According to DFT-r2SCAN, Pd7Sb (Fm-3m, no. 225) (remark: metallic, and in good metals electrons carry most of the heat) has a κe (Wiedemann–Franz, 300 K) of 16 W/(m K), a B/G of 5.19, a longitudinal elastic wave velocity (vl) of 4.36 km/s, a shear sound velocity of 1.71 km/s, a mean acoustic wave velocity of 1.93 km/s, a Debye temperature of 231 K and a minimum lattice thermal conductivity of 0.70 W/(m K).